crystal & space group & system & method & remark & maximum zone-center phonon frequency (no LO-TO splitting) [cm^-1] \\
\hline
SrCuAgPbSSe3 & P1 & - & r2SCAN & without LO-TO splitting & 310 \\
InSc2Y2N5 & R3m & - & PBEsol & without LO-TO splitting & 598 \\
MoB & I41/amd & +1.6% biaxial strain in the (100) plane, other dimensions held & PBEsol & without LO-TO splitting & 659 \\
GeTiO4 & Cc & - & PBEsol & without LO-TO splitting & 1003 \\
HfZr2S2Se4 & P3m1 & +1.5% biaxial strain in the (0001) plane, other dimensions held & rVV10 & without LO-TO splitting & 292 \\
Ga4CdP4Se & R3m & +5.4% shear, axes [1-100] and [11-20] & PBEsol & without LO-TO splitting & 369 \\
Zn8SeTe7 & P-4m2 & - & PET-OMat-S (machine-learned potential) & without LO-TO splitting & 184 \\
methane (CH4) & C2/c & - & CHGNet 0.3.0+D3(BJ) (machine-learned potential) & without LO-TO splitting & 2865 \\